Crystal, Symmetry, Case, Method, Remark, Result
Cu3Pd3Li2, Pmmm, -, r2SCAN, -, density 8.56 g/cm^3; decomposition energy ΔE_d (compound minus competing phases) 8 meV per atom; E_coh 3.64 eV per atom; Fermi-level density of states 0.23 per eV per atom
Al8Sb7N, F-43m, -, r2SCAN, -, lowest antisite pair formation energy 1.18 eV
Nb2Te, P4/nmm, -, r2SCAN+D4, -, cell volume per atom 21.8 Å³/atom
CdAsP, Pna2_1, -, HSE06, -, theoretical E_g (direct) 2.20 eV
ErSF, P4/nmm, -, HSE06, 4f levels left out, theoretical E_g (direct) 2.21 eV; theoretical band gap including spin-orbit coupling 2.12 eV
NbHf4C5, R-3m, -, r2SCAN, -, net magnetization 0.00 Bohr magnetons per atom
Al4MnGd, Pmma, -, r2SCAN, -, cell volume per atom 17.9 Å³/atom
Mg2SeS, P-4m2, Ni_{i} center, "the study of a defect (r2SCAN, against HSE06's band edges)", -, ΔE_f of the defect at midgap under optimal growth conditions for its formation 1.51 eV; interstitial E_f at E_F = E_g/2 (elemental chemical potential) 1.51 eV
Sr4Mn3O10, Cmce, -, r2SCAN+U, -, E_f -2.63 eV per atom
Sn2Cu2Ca3P4, P-3m1, -, r2SCAN+rVV10, -, density 4.27 g/cm^3; decomposition energy ΔE_d (compound minus competing phases) 10 meV per atom; E_coh 4.09 eV per atom
pyrochlore Zr2Nd2O7, -, "element: O, face: (1 1 0)", r2SCAN, -, formation energy of a surface O vacancy 3.83 eV
In2RuLi, Fm-3m, -, r2SCAN, -, density 8.30 g/cm^3; decomposition energy ΔE_d (compound minus competing phases) 54 meV per atom; E_coh 3.38 eV per atom; Fermi-level density of states 0.49 per eV per atom
MgGeO3 ilmenite, -, -, a fit to the RPA's screening (on r2SCAN's bands), -, inverse screening radius 1.49 Å⁻¹
Ti5CuSb3, P63/mcm, (11-20) surface, r2SCAN+rVV10, -, surface energy σ 1.70 J m⁻²
SnPb8Ge7F48, P-1, -, PBE0, -, cell volume per atom 16.3 Å³/atom
Zr2HfSe6(0001) slab, P-3m1, -, r2SCAN, -, surface energy σ 0.04 J m⁻²
Co6MnTi5, Cmmm, -, r2SCAN, -, theoretical VBM–CBM gap 0.00 eV
TiRhZn, P-3m1, (10-10) surface, r2SCAN, -, WF 4.49 eV
Mo3Li4O8, C2, -, r2SCAN+U, -, maximum on-site magnetic moment 1.06 μ_B; saturation magnetic polarisation J_s 0.00 T
Cr12P7, P-6, -, r2SCAN+rVV10, the magnetic order is undecided, net magnetization 0.10 Bohr magnetons per atom
Fe7V6(01-12) slab, R-3m, -, r2SCAN, -, surface energy σ 2.56 J m⁻²
Cu2BeSnS4, I-4, (100) surface, r2SCAN, -, surface energy σ 0.87 J m⁻²
Zr2B, I4/mcm, -, r2SCAN, -, net magnetization 0.00 Bohr magnetons per atom
TaGa3Ca3Si2O14, P321, -, r2SCAN, without LO-TO splitting, top zone-centre optical mode 997 1/cm